DFT results

compound; space group; system; theory; on-site force constant of S (softest direction) [eV/Å²]; on-site force constant of S (intermediate direction) [eV/Å²]; on-site force constant of S (stiffest direction) [eV/Å²]
α-Ga2O3; R-3c; S on O's site, neutral; r²SCAN; 11.1; 22.6; 30.0